Calculated properties

C14H24N2NiO15P4 [No. 15], at 1.5 GPa / r2SCAN+rVV10 / longest distance from N to its first shell of neighbours: 1.347 Å / change in volume: -5.550 %
Al5GaN5As [No. 1] / HSE / longest distance from N to its first shell of neighbours: 2.040 Å